formula & space group & lab value & method & result \\
\hline
Cs$_{2}$Hg$_{6}$S$_{7}$ & P4$_{2}$nm, no. 102 & a = 13.958, c = 4.159 Å (tetragonal) & r2SCAN meta-GGA & unit-cell edge length a 14.144 Å; length of lattice vector c 4.209 Å \\
lime (CaO) & - & a = 4.8 Å (sodium chloride structure, 298 K) & HSE06 hybrid DFT & unit-cell edge length a 4.799 Å \\